Formula & Symmetry & System & Theory & Remark & Surface energy per unit area [J m-2] \\
\hline
Mg3 Sc3 Y1(0001) & P6$_3$/m & slab thickness = 5.2 Å & HSE06 & doubtful: it includes the strain energy of another functional's geometry & 1.0 \\
Ga3N2P & P3m1 & (11-20) surface, 6.8 Å film & SevenNet-0 (machine-learned potential) & - & 0.4 \\
Lu2TlF7 & Cmmm & (100) surface, 10.3 Å film & r2SCAN+SOC & doubtful: it includes the strain energy of another functional's geometry & 0.5 \\
Co1 Ta5(010) & Cmmm & slab thickness = 19.9 Å & HSE06 & doubtful: it includes the strain energy of another functional's geometry & 2.7 \\
Au3 In2 Pd2(001) & C2/m & slab thickness = 13.2 Å & MACE-MPA-0 (machine-learned potential) & - & 0.8 \\
Mg2 N2 Zn1(100) & C2/m & slab thickness = 18.5 Å & rev-vdW-DF2 & doubtful: it includes the strain energy of another functional's geometry & 1.3 \\
Al5 Co1 Ir4(110) & P4/mmm & slab thickness = 8.4 Å & BEEF-vdW & doubtful: it includes the strain energy of another functional's geometry & 2.1 \\
Ge1 Pt1 Te1(001) & P2$_1$3 & slab thickness = 12.5 Å & PBEsol & - & 0.9 \\
N1 Sc2(001) & I4$_1$/amd & slab thickness = 7.1 Å & SCAN+rVV10 & doubtful: it includes the strain energy of another functional's geometry & 1.5 \\
Fe5 Ni1 Pt4(110) & Pmmm & slab thickness = 4.3 Å & HSE06 & doubtful: it includes the strain energy of another functional's geometry & 1.6 \\
Cs1 F6 I1(11$\bar{2}$0) & R$\bar{3}$ & slab thickness = 8.1 Å & HISS & doubtful: it includes the strain energy of another functional's geometry & -0.1 \\
Cr4 V5(110) & I4/mmm & slab thickness = 18.4 Å & LDA & doubtful: it includes the strain energy of another functional's geometry & 3.2 \\
Ta2NbWRu2 & Cmmm & (100) surface, 6.7 Å film & WC & doubtful: it includes the strain energy of another functional's geometry & 2.9 \\
Ag2 Ga4 Sc3(001) & C2/m & slab thickness = 14.5 Å & r2SCAN+rVV10 & - & 1.3 \\
C3 Si2 Ti1(100) & Imm2 & slab thickness = 9.4 Å & BLYP & doubtful: it includes the strain energy of another functional's geometry & 2.0 \\
KHBr2 & I4/mcm & (100) surface, 14.5 Å film & HISS+SOC & doubtful: it includes the strain energy of another functional's geometry & 0.0 \\
Bi1 O6 Sc1 Sr2(010) & P2$_1$/c & slab thickness = 11.6 Å & PBEsol & - & 1.2 \\
Ti2GeO6 & P42/mnm & (001) surface, 4.4 Å film & r2SCAN+D3(BJ)-ATM & - & 2.6 \\
In1 Mg1 N2 Ti4(11$\bar{2}$0) & P$\bar{6}$m2 & slab thickness = 7.6 Å & r2SCAN & - & 2.0 \\
Au3 Pd4 Sc1(100) & I4/mmm & slab thickness = 10.2 Å & HSE06 & doubtful: it includes the strain energy of another functional's geometry & 1.3 \\
HgZnSeTe & Pmn21 & (110) surface, 7.7 Å film & PBEsol & - & 0.4 \\
O4 Ru1 Ti1(001) & P2$_1$/c & slab thickness = 9.7 Å & TM & doubtful: it includes the strain energy of another functional's geometry & 1.5 \\
Mo1 V8(100) & I4/mmm & slab thickness = 17.9 Å & r2SCAN & - & 2.7 \\
Mg3YZn3 & P63/m & (0001) surface, 11.4 Å film & r2SCAN+D3(BJ)-ATM & - & 1.2 \\